tetragonal Fr2CsScF6 (I4/m) | PBEsol (remark: doubtful: the cell and its end members may not have kept one structure) | alloy formation enthalpy from the I4/m parent compounds Fr3ScF6 and Cs3ScF6: -6.971 meV atom⁻¹